Calculated properties

We ran PBEsol on Ca4Mg2Te5S (C2/m) and found that its directionally averaged hole effective mass (harmonic mean) is 0.365 m_e, its isotropic shear modulus μ (Hill approximation) is 27.36 GPa, its VRH Young's modulus is 68.12 GPa, its frequency of the highest optical mode at Γ in the computed cell is 252.6 cm^-1, its ν_H is 0.245 and its aggregate compressional wave velocity V_P is 4.321 km/s.